{"formula": "orthorhombic CrSr3N3", "sg": "Cmcm", "xc": "r2SCAN", "calculated Eg (direct) [eV]": 0.49}
{"formula": "rhombohedral SrBaS2", "sg": "R-3m", "xc": "HSE06", "calculated Eg (direct) [eV]": 3.52, "calculated Eg (with SOC) [eV]": 3.17}
{"formula": "orthorhombic AuAgF3", "sg": "Pmmn", "xc": "r2SCAN", "calculated Eg (direct) [eV]": 0.59, "calculated Eg (with SOC) [eV]": 0.31}
{"formula": "tetragonal VNbMgO6", "sg": "P4_2nm", "xc": "r2SCAN", "calculated Eg (direct) [eV]": 1.33}
{"formula": "YAuOSe", "sg": "P21", "xc": "HSE06", "calculated Eg (direct) [eV]": 2.76, "calculated Eg (with SOC) [eV]": 2.60, "calculated spin-orbit-corrected direct band-gap energy [eV]": 2.68}
{"formula": "orthorhombic WUTlO6", "sg": "Imma", "xc": "r2SCAN+U", "calculated Eg (direct) [eV]": 1.62, "calculated Eg (with SOC) [eV]": 1.36}
{"formula": "triclinic OsTe2Cl12", "sg": "P-1", "xc": "r2SCAN+rVV10", "calculated Eg (direct) [eV]": 0.38, "calculated Eg (with SOC) [eV]": 0.39}
{"formula": "Fr2MgH4", "sg": "I4/mmm", "xc": "HSE06", "calculated Eg (direct) [eV]": 3.88, "calculated Eg (with SOC) [eV]": 3.64, "calculated spin-orbit-corrected direct band-gap energy [eV]": 3.85}
{"formula": "monoclinic C8H18Cl4N2O4Pt", "sg": "P2_1/c", "xc": "HSE06", "calculated Eg (direct) [eV]": 3.81, "calculated Eg (with SOC) [eV]": 3.58, "calculated spin-orbit-corrected direct band-gap energy [eV]": 3.62}
{"formula": "C5H4NO3PSn", "sg": "P21/c", "xc": "HSE06", "calculated Eg (direct) [eV]": 3.91, "calculated Eg (with SOC) [eV]": 3.89, "calculated spin-orbit-corrected direct band-gap energy [eV]": 3.91}
{"formula": "hexagonal Cr3Ba5O12F", "sg": "P6_3", "xc": "HSE06", "calculated Eg (direct) [eV]": 2.41}
{"formula": "trigonal Al3Ca3SbSi2O14", "sg": "P321", "xc": "HSE06", "calculated Eg (direct) [eV]": 6.12, "calculated Eg (with SOC) [eV]": 5.99, "calculated spin-orbit-corrected direct band-gap energy [eV]": 6.12}
{"formula": "rhombohedral PdZn3Rb2F12", "sg": "R-3m", "xc": "r2SCAN", "calculated Eg (direct) [eV]": 1.13}
{"formula": "tetragonal MgBa2O2Cl2", "sg": "I4/mmm", "xc": "HSE06", "calculated Eg (direct) [eV]": 4.97, "calculated Eg (with SOC) [eV]": 4.78}
{"formula": "monoclinic NpNa2O2F4", "sg": "C2/m", "xc": "HSE06", "calculated Eg (direct) [eV]": 4.11}
{"formula": "monoclinic C6H9BBr3P", "sg": "P2_1/c", "xc": "HSE06", "calculated Eg (direct) [eV]": 5.01, "calculated Eg (with SOC) [eV]": 4.96}
{"formula": "triclinic PbCuHF6", "sg": "P-1", "xc": "HSE06", "calculated Eg (direct) [eV]": 2.39, "calculated Eg (with SOC) [eV]": 2.36, "calculated spin-orbit-corrected direct band-gap energy [eV]": 2.36}
{"formula": "monoclinic aluminium arsenate (AlAsO4)", "sg": "P2_1", "xc": "r2SCAN", "calculated Eg (direct) [eV]": 5.06}
{"formula": "CuInZrTe2Se", "sg": "Cmcm", "xc": "HSE06", "calculated Eg (direct) [eV]": 0.13, "calculated Eg (with SOC) [eV]": 0.07, "calculated spin-orbit-corrected direct band-gap energy [eV]": 0.07}
{"formula": "orthorhombic C7H7IO", "sg": "Pca2_1", "xc": "HSE06", "calculated Eg (direct) [eV]": 4.39, "calculated Eg (with SOC) [eV]": 4.34, "calculated spin-orbit-corrected direct band-gap energy [eV]": 4.34}
{"formula": "orthorhombic pentafluorophenylsilver (AgC6F5)", "sg": "Cmcm", "xc": "HSE06", "calculated Eg (direct) [eV]": 4.53, "calculated Eg (with SOC) [eV]": 3.97}
{"formula": "C13H13CuKN2O3S", "sg": "P-1", "xc": "HSE06", "calculated Eg (direct) [eV]": 3.06}
{"formula": "C16H26NiO2S4", "sg": "P-1", "xc": "HSE06", "calculated Eg (direct) [eV]": 3.44, "calculated Eg (with SOC) [eV]": 3.41}
{"formula": "trigonal CrMgKF6", "sg": "P-31c", "xc": "HSE06", "calculated Eg (direct) [eV]": 6.01}